Calculated properties

Within LDA on r²SCAN+rVV10 geometries, a free-standing (010) film of 6 cation layers cut from antipolar orthorhombic (Pbca) HfO2 (indexed on a 10.0 × 5.2 × 5.0 Å cell, bare) (remark: not checked against measurements) is found to have a surface energy (mean of both faces) of 2.03 J/m², an energy relative to the bulk monoclinic (P21/c) phase of 561.1 meV per cation, an energy of the crystal that it was cut from relative to the bulk monoclinic (P21/c) phase of 28.9 meV per cation and a magnitude of the difference between its faces' vacuum levels of 0.00 eV.

Within one-shot HSE06 on r²SCAN+rVV10 orbitals and geometries, an unsupported 6-cation-layer Hf₀.₅Zr₀.₅O₂ (110) slab cleaved from the tetragonal P42/nmc phase (indices in the a, b, c = 3.6, 3.6, 5.2 Å setting, Hf/Zr alternating plane by plane, after adsorption of 2 HCl per side per 26 Å² cell) (remark: not checked against measurements; it may have no barrier to the lower form; only metastable) is found to have a surface energy (mean of both faces, relative to the crystal and free HCl at 0 K) of 0.09 J/m², an energy relative to the bulk monoclinic (P21/c) phase and free HCl at 0 K of 150.7 meV per cation and an energy change from the bare film (per HCl taken up, negative if favorable) of -1.409 eV.